At the BEEF-vdW level, MnMgSi (P4/nmm) shows a net spin moment of 0.58 Bohr magnetons per atom.

According to rev-vdW-DF2, IrLi2Br6 (R-3) has an E_f of -1.06 eV/atom.

According to rVV10, the point defect v_Ta^{×} (site 2 of 2) in W2Ta2SSe7 (P3m1) (cell size N_atoms = 48) has a DOS within ~0.4 eV of E_F of 0.343 states/eV per atom.

According to PBEsol, the (010) surface plane of LaO2 (Amm2) (7.4 Å slab) has a specific surface energy of 1.15 J m-2.

According to PBEsol, a (10-10)-oriented film of SnAgLu (approx. thickness 8 Å, Li instead of the outermost Ag) has a workfunction of 3.72 eV.

At the PBEsol level, the point defect Cd_La in lanthanum(III) tungstate (C2/c) (1 in every 4 substituted) shows a total spin moment m_s of the cell of 1 μB and a largest atomic spin magnetic moment of 0.176 μB.

At the PBEsol level, the (100) surface plane of Zn8Ir (I4/mmm) (16.3 Å slab) shows a specific surface energy of 1.09 J m-2.

At the r2SCAN level, PtPdFe2Hf4Sb4 (I-4) shows an E_f of -0.69 eV/atom.

At the LDA level, the (11-20) surface plane of calcium hafnium oxide (R-3) (5.5 Å slab) shows an EA of 2.62 eV.

At the HSE12s+SOC level, the (11-20) surface plane of CaAl2Si2-type Mg2BaAs2 (P-3m1) (13.4 Å slab) shows an ionization potential of 4.34 eV.

At the HSE06 level, the (100) surface plane of Zn8Pd (I4/mmm) (8.1 Å slab) shows a workfunction of 3.77 eV.

According to optB88-vdW, the (001) surface of ZrB12 (Fm-3m) (3.7 Å film) has a calculated bandgap energy of 0.00 eV. When bulk ZrB12 (Fm-3m) is measured, the band gap is 0 eV (a metal, no gap).

According to LDA, Ru2Mo (P63/mmc) has a DOS within ~0.2 eV of E_F of 0.914 states/eV per atom.

At the PBEsol level, FeZr2Sc (Pnma) shows an average volume per atom of 19.4 Å3/atom.

At the PBEsol level, the point defect Co_Al (next to 9 Al and 3 Mo) in Al5Mo (C2/c) (1 in every 30 substituted) shows a DOS within ~0.4 eV of E_F of 0.292 states/eV per atom, a spin polarization near E_F of -18.05 %, a total spin moment m_s of the cell of 1.45 μB and a largest atomic spin magnetic moment of 0.964 μB.

At the BEEF-vdW level, the point defect Ta_Zr in a sheet of TiZrSe2Te2 (1 in every 12 substituted) (remark: doubtful) shows a workfunction of 4.97 eV.

According to r2SCAN+rVV10, the point defect Mo_Se^{×} (site 8 of 8) in Mo2WTaSe8 (Cm) (cell size N_atoms = 24) has a DOS within ~0.4 eV of E_F of 0.101 states/eV per atom.

According to PBEsol, the (010) surface plane of Ag2Ba4N (P21/m) (7.7 Å slab) (remark: doubtful: the cells may differ in a second way, such as a distortion that only some of them made, so their differences needn't come from the stated change) has a specific surface energy of 0.24 J m-2.

At the r2SCAN level, the (001) surface of HfTa2Nb2C5 (C2/m) (10.0 Å film) shows a DOS within ~0.2 eV of E_F of 0.293 states/eV per atom.

At the r2SCAN+D3(BJ) level, In2Sb4Te9 (Cm) shows an average volume per atom of 32.4 Å3/atom.

According to r2SCAN, the point defect W_Hf (site 1 of 4) in NbHf4TiC6 (P3m1) (1 in every 16 substituted) has a lattice parameter a of 3.218 Å, a cell length c of 15.74 Å, an average distance from the impurity site to the 6 nearest atoms of 2.226 Å and a change in cell volume per atom of -1.017 %.

According to LDA, a (010) film of MgSiPAs (about 8 Å thick ({110} on the underlying tetragonal axes), with Sb for the outermost As) has an ionization potential of 5.23 eV.

According to LDA, ZnCdMgSe2S (C2) has an average volume per atom of 23.9 Å3/atom.

According to HISS, MgSr2Sb2 (Cmc21) has a calculated minimum vertical band gap of 1.882 eV and an orientationally averaged effective hole mass (harmonic average) of 0.476 m_e.

At the LDA level, the (11-20) surface plane of Cu4ScP2 (R-3m) (7.8 Å slab) shows a calculated bandgap energy of 0.00 eV.

At the LDA level, the point defect Sn_Se in cinnabar-type mercury(II) selenide (1 in every 12 substituted) shows a calculated width of the largest electronic gap close to E_F of 0.227 eV and a calculated HOMO-LUMO gap of 0.227 eV. Experiment gives undoped HgSe (F-43m) a band gap of 0.0 eV (zero-gap material).

At the PET-OMat-S (machine-learned potential) level, the (100) surface plane of CuNiCo (P4/nmm) (3.7 Å slab) shows a specific surface energy of 2.23 J m-2.

According to TM, the point defect Cd_In in diindium selenide (P63/mmc) (1 in every 16 substituted) has a DOS within ~0.4 eV of E_F of 0.270 states/eV per atom.

According to TASK, GaAlCaBa2P4 (Cm) has a calculated bandgap energy of 1.13 eV.

At the PBEsol level, InGa3AlAs3Sb2 (Cm) shows an energy relative to the composition-weighted average of Ga4AlAs3Sb2 and In4AlAs3Sb2 in their R3m forms of 6.237 meV per atom.

At the r2SCAN+D3(BJ) level, Hf2ZrSn2S10 (Cm) shows a calculated minimum vertical band gap of 1.251 eV.

At the HSE06 level, Ag5CuAs2S8 (C2) shows a calculated bandgap energy of 1.45 eV.